Compound  Space group  System  Method  Remark  Result
Ga<sub>3</sub>BP<sub>4</sub>  R3m  ε = +2% along [0001], all other strain components zero  PBEsol  doubtful  low-frequency dielectric constant 12.4
InGaTe<sub>3</sub>  Cmc2<sub>1</sub>  -  EV93  -  calculated bandgap 0.83 eV